DFT results

Within r2SCAN meta-GGA, a neutral C vacancy (next to 6 Hf) in Hf4MoC3N2 (R-3m) (30-atom cell, from the pure elements) is found to have a formation energy of 2.72 eV.

Within PET-OMAD-S (machine-learned potential), a neutral Rh_{Ga} center in tetragonal Ga1 Rh4 Sc2 Zn1 (P4/mmm) (32-atom simulation cell, with respect to the elemental phases) is found to have a formation energy of 2.72 eV.

A neutral N_{i} center in trigonal Ir1 Sc3 Te2 Y3 (P31m) (27-atom simulation cell, with respect to the elemental phases) was studied in MS0 (remark: doubtful: it includes the strain energy of another functional's geometry), where its formation energy equals -2.46 eV.

A neutral V_{Ga} center (site 2 of 6) in triclinic As2 Ga6 P1 Sb3 (P1) (24-atom simulation cell, with respect to the elemental phases) was studied in r2SCAN meta-GGA (remark: doubtful), where its formation energy equals 2.18 eV.

Within r2SCAN meta-GGA, a neutral V_{Cu} center (next to 5 Cu, 4 Ga and 2 Sc) in monoclinic Cu6 Ga5 Sc3 (C2/m) (28-atom simulation cell, with respect to the elemental phases) is found to have a formation energy of 1.10 eV.

Within PBEsol+D3(BJ), a neutral Li_{i} center in hexagonal ordered SrAuP0.5As0.5 (P-6m2) (24-atom simulation cell, with respect to the elemental phases) (remark: doubtful: it includes the strain energy of another functional's geometry) is found to have a formation energy of 0.84 eV.

Within mBEEF, a neutral K_{i} center in rhombohedral ordered Rb0.8K0.2H (R-3m) (40-atom simulation cell, with respect to the elemental phases) (remark: doubtful: it includes the strain energy of another functional's geometry) is found to have a formation energy of 3.12 eV.

A neutral V_{Nb} center in monoclinic ordered Hf1.5Zr1.5NbN4 (C2/m) (48-atom simulation cell, with respect to the elemental phases) was studied in MACE-MPA-0 (machine-learned potential), where its formation energy equals 1.08 eV.

A neutral Bi vacancy (6-fold site) in MnBi2S4 (C2/m) (28-atom cell, from the pure elements) was studied in DFT-LDA (remark: not the ground state; doubtful: it includes the strain energy of another functional's geometry), where its formation energy equals 1.69 eV.

Within MACE-MPA-0 (machine-learned potential), a neutral V_{Pt} center (10-fold site) in monoclinic Hf1 Ni1 Pt2 Si4 (Pm) (32-atom simulation cell, with respect to the elemental phases) is found to have a formation energy of 1.27 eV.

A neutral V_{Se} center (site 4 of 6) in monoclinic Hf1 Pt3 S2 Se6 (Cm) (24-atom simulation cell, with respect to the elemental phases) was studied in rVV10 (remark: doubtful: it relaxed to a cell whose proportions differ from the given one's by over 8%), where its formation energy equals 1.80 eV.

A neutral V_{Sc} center in cubic Ag1 Au1 Sc1 Y1 (F-43m) (32-atom simulation cell, with respect to the elemental phases) was studied in r2SCAN meta-GGA, where its formation energy equals 1.42 eV.

Within BLYP, a neutral Se vacancy in CsMgAgSe2 (C2/m) (30-atom cell, from the pure elements) (remark: doubtful: it includes the strain energy of another functional's geometry) is found to have a formation energy of 2.41 eV.

A neutral C-on-Si antisite in Ge3SiC (C2/m) (30-atom cell, from the pure elements) was studied in AM05 (remark: doubtful: it includes the strain energy of another functional's geometry), where its formation energy equals 0.88 eV.

Within HSE06 hybrid DFT, a neutral S vacancy (5-fold site) in Sn2Ge3S2Se3 (Cm) (50-atom cell, from the pure elements) (remark: doubtful: it includes the strain energy of another functional's geometry) is found to have a formation energy of 1.69 eV.

A neutral Mg vacancy in Mg3ZrIr4 (Im-3m) (32-atom cell, from the pure elements) was studied in r2SCAN meta-GGA (remark: doubtful), where its formation energy equals 3.84 eV.